Simulation summary

At the CHGNet 0.3.0 (machine-learned potential) level, NaBi (space group P4/mmm) (at 0.5 GPa) shows a volume per atom of 29.3 Å³/atom.
According to PBE, ordered In0.5Al0.5Bi (space group P-4m2, #115) (under biaxial strain of +0.8% in the (001) plane) has a volume per atom of 36.9 Å³/atom.
At the PET-OMAD-S (machine-learned potential) level, SiC2 (space group P-3m1) shows a volume per atom of 9.0 Å³/atom.
According to AM05, SnGe (space group F-43m) has a volume per atom of 29.3 Å³/atom.
At the optB88-vdW level, NiAs-type BaO (space group P63/mmc) shows a volume per atom of 20.8 Å³/atom.
According to PBE, Hf2ZrNbN4 (space group Pmm2) has a volume per atom of 11.6 Å³/atom.
At the MACE-MPA-0 (machine-learned potential) level, ordered Hg0.5Zn0.5Se0.5Te0.5 (space group P2, #3) shows a volume per atom of 27.3 Å³/atom.
According to PBEsol, Al4TaTi (space group Imma, #74) (ε_[010] = +1.5%, uniaxial) has a volume per atom of 15.8 Å³/atom.